Computed values

An O atom (in Cl2HMoO2; bonded to Mo) of reacted MoO2Cl2 (split into Cl2MoO (on H and Si) and O (on Si)) on H–Si(111) (one Si–H bond per top-layer atom) (adsorbed at an areal density of 0.87/nm²) was studied in PBEsol ΔSCF on r2SCAN+rVV10 geometries (remark: not checked against measurements; other products may be lower; less sure, as electrons probably drifted into a level that the hole pulls down), where its O 1s BE shift (reference: O attached to Mo in MoO2Cl2 vapor) equals -2.65 eV.
An O atom (bonded to 1 Al at 1.87 Å and 2 Hf at 2.10 to 2.11 Å; bonded to the added Al; 2.0 Å into the amorphous HfO2 from the electrode's outer plane) at Al on Ti's site (in the electrode's outer plane) in a stack of amorphous HfO2 between Ti3AlC(001) electrodes was studied in PBEsol ΔSCF on r2SCAN geometries (remark: atoms' shifts narrowly missed their lab check; one small model of the interface; the stack's own moments are left out), where its ΔE_B(O 1s) relative to the same atom in the defect-free system equals 0.17 eV, its ΔE_B^initial(O 1s) vs. the same atom without the defect equals -0.01 eV and its O 1s ΔBE, final-state part (with defect minus without, same atom) equals 0.18 eV.
Within HSE06 ΔSCF on r2SCAN geometries, an O atom (neighbours Ga at 1.87 Å (which has 4 O), In at 2.06 Å (4 O), Zn at 2.14 Å (4 O); 2.46 Å from the defect) at an O vacancy (charge +2; the missing O was bonded to 2 Ga and 1 Zn; nearest metals Zn at 1.7 Å, Ga at 2.6 Å, Ga at 2.8 Å, Ga at 3.6 Å and Ga at 3.7 Å) in amorphous InGaZnO4 of low density (5.24 g/cm³) (remark: not checked against measurements; a learned potential made the glass; includes a lasting rearrangement of the glass; without the cell's charged background, about 0.2 eV higher per unit of positive charge) is found to have an O 1s binding energy relative to the average for oxygen in the defect-free film of 1.00 eV.
Within PBEsol ΔSCF on HSE06 geometries, an added O atom (bonded to 1 H at 0.96 Å and 1 Si at 1.64 Å with an angle of 121°; 0.3 Å into the amorphous SiO2 from the Si/SiO2 interface at the channel's upper face) at a Si dangling bond (backed by two Si and one O) with added OH (charge 0; 0.2 Å into the amorphous SiO2 from the Si/SiO2 interface at the channel's upper face) in a stack of (001) silicon with HfO2 over an interlayer of SiO2 (remark: atoms' shifts narrowly missed their lab check; one small model of the interface) is found to have an E_B(O 1s) − mean E_B(O 1s, interior of defect-free a-SiO2 on the upper channel face) of -0.62 eV, an initial-state part of the O 1s shift (relative to the mean line inside the amorphous SiO2 on the channel's upper face without the defect) of -0.21 eV and a final-state (screening) part of the O 1s shift (relative to the mean line inside the amorphous SiO2 on the channel's upper face without the defect) of -0.41 eV.
An O atom (bonded to H and C; donating an H bond to F) of intact adsorbed acetylacetone (enol) on fluorinated monoclinic HfO2(-111), with 18.3 F per nm² (coverage 0.76 per nm²) was studied in PBEsol ΔSCF on r2SCAN+rVV10 geometries (remark: not checked against measurements; the surface is metastable, as it has a lower form; a bond of the surface opens), where its core-level O 1s binding-energy shift (relative to O bonded to H and C in gaseous Hacac) equals 2.08 eV.
An O atom (neighbours Zn at 1.98 Å (which has 4 O), In at 2.11 Å (5 O), Zn at 2.12 Å (5 O), In at 2.27 Å (6 O)) in amorphous In-Ga-Zn oxide (In:Ga:Zn = 2:2:1) (defect-free, quenched sample 4) was studied in HSE06 ΔSCF on r2SCAN geometries (remark: not checked against measurements; a learned potential made the glass), where its O 1s binding energy relative to the average for oxygen in the defect-free film equals -0.75 eV.
Within HSE06 ΔSCF on r2SCAN geometries, the vacancy-Ge pair (v_{Si}–Ge_{Si}) in α-quartz silica (space group P3_221) (charge 0, atom: O with 2 O at 1.45 to 1.46 Å, part of the defect) (remark: such values missed their lab check) is found to have an O 1s core-level shift relative to the perfect crystal of 3.18 eV.
Within PBEsol ΔSCF on r2SCAN+rVV10 geometries, an O atom (bonded to C; O-C 1.20 Å) of intact adsorbed CoCp(CO)2 on Ir(111)-(2×2) with 0.25 ML of O in fcc sites (adsorbed at an areal density of 0.98/nm²) (remark: not checked against measurements; partly dissociated, with a bond stretched by over 18%; at best metastable, as a reacted form is lower; a bond of the surface opens) is found to have a core-level O 1s binding-energy shift (relative to O bonded to C in gaseous CoCp(CO)2, after adding the adsorbate-free surface's work function) of -3.29 eV.
Within HSE06 ΔSCF on r2SCAN geometries, the O atom (of those within 4 Å) whose 1s level changes most at an O vacancy holding two H (charge 0) in amorphous multicomponent oxide with In, Ga and Zn cations in a mole ratio of 1:1:2 (remark: not checked against measurements; a learned potential made the glass; some sites include a lasting rearrangement of the glass) is found to have an average O 1s binding energy shift of 5 sites with respect to the O average in the defect-free film of -0.11 eV, a ΔBE(O 1s) relative to the O mean in the defect-free film (min of 5 sites) of -0.85 eV, an O 1s binding energy minus its mean over O atoms in the defect-free film, highest of 5 sites of 0.35 eV and an O 1s binding energy shift scatter (1σ, 5 sites) of 0.51 eV.
An As-on-Al substitution (As_{Al}) in α-alumina (charge +2, atom: O with 1 As at 1.80 Å and 3 Al at 1.93 to 2.12 Å, 1.8 Å from the defect) was studied in HSE06 ΔSCF on r2SCAN geometries (remark: such values missed their lab check), where its O 1s core-level shift relative to the perfect crystal equals 1.73 eV.
Within HSE06 ΔSCF on r2SCAN+rVV10 geometries, a surface O atom (bonded to 6 La; 3.2 Å below the surface's top heavy atom; one of 2 alike) of La2O3(0001) (hexagonal, hydroxylated, 10.0 OH/nm²) (remark: its lab check passed, but had no case like this; one of several forms of this termination; the surface is metastable, as it has a lower form; the substrate's O line converged slowly; a little less sure, as it converged slowly) is found to have an O 1s chemical shift referenced to the substrate's own O 1s line of -0.27 eV.
A C-on-O substitution (C_{O}) in beta-gallium oxide (space group C2/m) (charge +4, on the O site with 3 Ga at 1.84 to 1.94 Å, atom: O with 1 C at 1.28 Å and 1 Ga at 2.17 Å, 1.3 Å from the defect) was studied in HSE06 ΔSCF on r2SCAN geometries (remark: such values missed their lab check), where its O 1s binding energy shift with respect to the corresponding site in the pristine bulk equals 3.16 eV and its O 1s core-level shift with respect to the site-averaged pristine bulk value equals 3.26 eV.
Within HSE06 ΔSCF on r2SCAN geometries, an O atom (of a hydroxyl; neighbours Ga at 2.02 Å (which has 5 O), Ga at 2.02 Å (5 O), Zn at 2.29 Å (5 O); H at 0.971 Å; 0.97 Å from the defect) at interstitial H (charge -1; as a hydroxyl; nearest metals Ga at 2.5 Å, Ga at 2.6 Å, Zn at 2.7 Å, Zn at 2.7 Å and Zn at 3.0 Å) in amorphous multicomponent oxide with In, Ga and Zn cations in a mole ratio of 2:1:2 (remark: a learned potential made the glass; it may ionize in a larger cell; metals trap two of the electrons, and in HSE06 such forms are almost never as stable as charge +1; includes a lasting rearrangement of the glass; without the cell's charged background, about 0.2 eV higher per unit of positive charge) is found to have an O 1s binding energy relative to the average for oxygen in the defect-free film of 1.37 eV.
Within PBEsol ΔSCF on HSE06 geometries, an O atom (bonded to 1 Al at 1.74 Å and 2 Hf at 1.99 to 2.76 Å; 3.2 Å from the defect's centre; 1.3 Å into the amorphous Al2O3 from the interface) at an O vacancy (charge -2; 0.5 Å into the amorphous Al2O3 from the interface) in a stack of bilayer of a-HfO2 on top of a-Al2O3 (remark: atoms' shifts narrowly missed their lab check; one small model of the interface; the band offset between the layers probably has the wrong sign) is found to have an O 1s binding energy shift relative to the average inside the defect-free amorphous HfO2 of -0.29 eV, an initial-state contribution to the O 1s core-level shift relative to the mean line position inside defect-free amorphous HfO2 of -0.52 eV and a core-hole screening part of the oxygen 1s XPS peak shift from the mean position inside the defect-free amorphous HfO2 layer of 0.23 eV.
Within PBEsol ΔSCF on HSE06 geometries, an O atom (bonded to 2 Si at 1.62 Å with an angle of 122°; 6.2 Å into the amorphous SiO2 from the interface) in a stack of orthorhombic Hf0.5Zr0.5O2(100)/amorphous SiO2 stack (remark: atoms' shifts narrowly missed their lab check; one small model of the interface; the alloy is an ordered stand-in; includes this model's interface dipole) is found to have an O 1s CLS (ref. mean BE inside o-Hf0.5Zr0.5O2) of 1.74 eV, an initial-state part of the O 1s shift (relative to the mean line inside the orthorhombic Hf0.5Zr0.5O2) of -0.07 eV and a final-state (screening) part of the O 1s shift (relative to the mean line inside the orthorhombic Hf0.5Zr0.5O2) of 1.81 eV.
Within HSE06 ΔSCF on r2SCAN geometries, an O atom (of a hydroxyl; neighbours Zn at 1.99 Å (which has 4 O), Zn at 2.08 Å (4 O), In at 2.35 Å (6 O); H at 0.971 Å; 0.97 Å from the defect) at interstitial H (charge -1; as a hydroxyl; nearest metals Zn at 2.4 Å, Zn at 2.5 Å, In at 2.7 Å, Zn at 2.9 Å and Zn at 3.3 Å) in amorphous multicomponent oxide with In, Ga and Zn cations in a mole ratio of 5:1:6 (remark: a learned potential made the glass; it may ionize in a larger cell; metals trap two of the electrons, and in HSE06 such forms are almost never as stable as charge +1; without the cell's charged background, about 0.2 eV higher per unit of positive charge) is found to have an O 1s binding energy relative to the average for oxygen in the defect-free film of 2.45 eV.
An O atom (bonded to 4 In at 2.19 to 2.26 Å; 5.6 Å into the amorphous In2O3 from the interface) in a stack of amorphous HfO2 on amorphous In2O3 was studied in r2SCAN ΔSCF on HSE06 geometries (remark: atoms' shifts narrowly missed their lab check; one small model of the interface), where its O 1s XPS peak shift towards higher binding energy from the average position inside the amorphous In2O3 equals -0.41 eV.
Within HSE06 ΔSCF, an O atom (bonded to 2 Si at 1.59 to 1.62 Å with an angle of 133°; 4.9 Å from the defect's centre; 4.7 Å into the amorphous SiO2 from the interface) at an O vacancy (charge 0; 4.4 Å into the amorphous SiO2 from the interface) in a stack of amorphous SiO2 on amorphous InGaZnO4 (model 2) (remark: atoms' shifts narrowly missed their lab check; one small model of the interface) is found to have a ΔE_B(O 1s) relative to the same atom in the defect-free system of 0.03 eV.
Within r2SCAN ΔSCF, an O atom (neighbours Ga at 1.93 Å (which has 5 O), Zn at 2.02 Å (5 O), In at 2.24 Å (6 O), In at 2.26 Å (6 O)) in amorphous multicomponent oxide with In, Ga and Zn cations in a mole ratio of 4:2:3 (defect-free quenched configuration #2) (remark: not checked against measurements; a learned potential made the glass) is found to have an O 1s binding energy relative to the average for oxygen in the defect-free film of -0.35 eV.
Within PBEsol ΔSCF on r2SCAN geometries, the O-W pair (O_{i}–W_{Hf}) in ordered Hf0.5Zr0.5O2 (space group Pc) (polar orthorhombic phase, Hf and Zr in alternate (001) planes, charge 0, on the O site with 2 Hf at 2.04 to 2.13 Å and 1 Zr at 2.17 Å, atom: O with 1 W at 1.84 Å, 1 O at 2.29 Å and 2 Zr at 2.39 to 2.40 Å, part of the defect) (remark: such values missed their lab check) is found to have an O 1s core-level shift with respect to the site-averaged pristine bulk value of -0.09 eV.
Within HSE06 ΔSCF, an O atom (bonded to 1 H at 0.98 Å, 1 Si at 1.68 Å and 1 Ga at 1.92 Å; bonded to the added H; 2.9 Å into the amorphous SiO2 from the interface at the N face (000-1) of GaN) at interstitial H (charge +1; 3.6 Å into the amorphous SiO2 from the interface at the N face (000-1) of GaN) in a stack of GaN capped with SiO2 on its polar surfaces (remark: atoms' shifts narrowly missed their lab check; one small model of the interface) is found to have an O 1s binding energy shift relative to the average inside the defect-free amorphous SiO2 of 1.95 eV.
An O atom (bonded to 2 Si at 1.62 to 1.65 Å with an angle of 134°; 3.0 Å from the defect's centre; 1.4 Å into the amorphous SiO2 from the interface) at a Si dangling bond (backed by two Si and one Ge, a centre of the Pb family) with B in place of the Si (charge 0; 1.2 Å into the Si0.5Ge0.5 from the interface) in a stack of SiO2 on Si0.5Ge0.5(001) pseudomorphic to Si was studied in HSE06 ΔSCF (remark: atoms' shifts narrowly missed their lab check; one small model of the interface; the alloy is an ordered stand-in), where its O 1s binding energy shift relative to the average inside the defect-free amorphous SiO2 equals -0.82 eV.
Within PBEsol ΔSCF on HSE06 geometries, an O atom (bonded to 1 Si at 1.60 Å and 1 Al at 1.71 Å with an angle of 119°; 3.6 Å from the defect's centre; 1.1 Å into the amorphous SiO2 from the interface) at interstitial H (charge -1; 1.5 Å into the amorphous Al2O3 from the interface) in a stack of bilayer of a-Al2O3 on top of a-SiO2 (remark: atoms' shifts narrowly missed their lab check; one small model of the interface) is found to have a ΔE_B(O 1s) relative to the same atom in the defect-free system of -0.58 eV, a ΔE_B^initial(O 1s) vs. the same atom without the defect of -0.57 eV and an O 1s ΔBE, final-state part (with defect minus without, same atom) of -0.01 eV.
An O atom (bonded to 2 Si at 1.61 to 1.63 Å with an angle of 170°; 1.4 Å into the amorphous SiO2 from the interface) in a stack of a-SiO2/β-Ga2O3(-201) was studied in PBEsol ΔSCF on HSE06 geometries (remark: atoms' shifts narrowly missed their lab check; one small model of the interface; includes this model's interface dipole), where its O 1s photoemission peak shift on the binding-energy scale, measured from the mean position inside the β-Ga2O3 equals 1.38 eV, its initial-state part of the O 1s shift (relative to the mean line inside the β-Ga2O3) equals 0.12 eV and its final-state (screening) part of the O 1s shift (relative to the mean line inside the β-Ga2O3) equals 1.26 eV.
The O-F pair (O_{i}–F_{i}) in diamond-cubic germanium (space group Fd-3m) (at the measured lattice, charge -1, atom: O with 2 Ge at 1.79 to 1.80 Å, part of the defect) was studied in PBEsol ΔSCF on r2SCAN geometries (remark: such values missed their lab check; one k-point can split like atoms by about 0.3 eV), where its O 1s core-level shift with respect to the oxygen interstitial in the 0 charge state equals -0.29 eV.
Within PBEsol ΔSCF on r2SCAN+rVV10 geometries, an O atom (bonded to Ti of the surface) of adsorbed atomic O on clean TiN(100) (adsorbed at an areal density of 0.86/nm²) (remark: not checked against measurements; a bond of the surface opens) is found to have an O 1s binding energy shift relative to O bonded to 2 H in gas-phase H2O, with the work function of the adsorbate-free surface added of -7.91 eV.
An O atom (neighbours Ga at 1.86 Å (which has 5 O), Zn at 2.01 Å (5 O), In at 2.13 Å (6 O)) in amorphous In-Ga-Zn oxide (In:Ga:Zn = 3:2:1) (defect-free, quenched sample 2) was studied in HSE06 ΔSCF on r2SCAN geometries (remark: not checked against measurements; a learned potential made the glass), where its O 1s binding energy relative to the average for oxygen in the defect-free film equals -0.80 eV.
An O atom (bonded to 2 Si at 1.62 to 1.63 Å with an angle of 125°; 6.1 Å into the amorphous SiO2 from the interface) in a stack of SiO2 (nitrided) on SiC (4H polytype, (11-20) plane) was studied in HSE06 ΔSCF (remark: atoms' shifts narrowly missed their lab check; one small model of the interface), where its O 1s XPS peak shift towards higher binding energy from the average position inside the amorphous SiO2 equals -0.12 eV.
Pd on Zr's site in monoclinic ZrO2 (space group P21/c) (charge -2, atom: O with 1 Pd at 1.97 Å and 2 Zr at 2.00 to 2.15 Å, 2.0 Å from the defect) was studied in PBEsol ΔSCF on r2SCAN geometries (remark: such values missed their lab check), where its O 1s binding energy shift with respect to the corresponding site in the pristine bulk equals -0.33 eV and its O 1s core-level shift with respect to the site-averaged pristine bulk value equals -0.55 eV.
An O atom (of a hydroxyl; neighbours In at 2.08 Å (which has 5 O), In at 2.12 Å (5 O); H at 1.008 Å; 1.01 Å from the defect) at interstitial H (charge -1; as a hydroxyl; nearest metals In at 2.6 Å, In at 2.6 Å, In at 2.8 Å, In at 2.9 Å and In at 3.0 Å) in amorphous multicomponent oxide with In, Ga and Zn cations in a mole ratio of 10:1:1 was studied in r2SCAN ΔSCF (remark: a learned potential made the glass; it may ionize in a larger cell; metals trap two of the electrons, and in HSE06 such forms are almost never as stable as charge +1; includes a lasting rearrangement of the glass; without the cell's charged background, about 0.2 eV higher per unit of positive charge), where its O 1s binding energy relative to the average for oxygen in the defect-free film equals 1.03 eV.
An O atom (in C4H9O; bonded to C, and to Si of the surface) of reacted butanal (turned into C4H9O (with H from the slab, on Si)) on Si0.5Ge0.5(100)-2×1 with 1 ML of H (one on every dimer atom) (adsorbed at an areal density of 0.82/nm²) was studied in HSE06 ΔSCF on r2SCAN+rVV10 geometries (remark: not checked against measurements; one random arrangement of the alloy; other products may be lower), where its core-level O 1s binding-energy shift (relative to O bonded to C in gaseous butanal) equals -2.07 eV.
Within r2SCAN ΔSCF on HSE06+D3(BJ) geometries, an O atom (bonded to 4 Al at 1.79 to 2.17 Å; 5.7 Å into the amorphous Al2O3 from the interface) in a stack of amorphous Al2O3 on SnO(001) (remark: atoms' shifts narrowly missed their lab check; one small model of the interface; includes this model's interface dipole) is found to have an oxygen 1s binding energy minus its average over the interior of the SnO of 1.81 eV.